Computed values

Within GGA-PBEsol, Co4 Cu4 Mn1 Ni1 Pt2 (I4/mmm) is found to have an atomic volume of 12 Å³/atom.
CuPt-ordered Ga2PAs (+1% biaxial strain in the (0001) plane) was studied in MS0, where its atomic volume equals 22 Å³/atom.
Within r2SCAN+D4, AgLaO2 (P63/mmc) is found to have an atomic volume of 16 Å³/atom.
Within r2SCAN+D4, Bi1 La1 Na2 S4 (P2/m) is found to have an atomic volume of 24 Å³/atom.